Calculated properties

PBEsol gives a kink in a step parallel to the [1-11] direction on the (110) facet of Ta (Im-3m, cubic) (from the unreconstructed (13 11 -4) vicinal surface, kink spacing 9.5 Å, terrace width 9.6 Å) an E_kink(unrelaxed) − E_kink(relaxed) of 190 meV and an excess broken bonds per kink over a straight step (bond length ≤ 3.41 Å) of 1.33. PBEsol predicts that a kink in a step parallel to the [011] direction on the (100) facet of Co (Fm-3m, cubic) (from the unreconstructed (11 -2 1) vicinal surface, kink spacing 7.3 Å, terrace width 9.0 Å) has an E_kink(unrelaxed) − E_kink(relaxed) of 18 meV and an excess broken bonds per kink over a straight step (bond length ≤ 2.94 Å) of 1.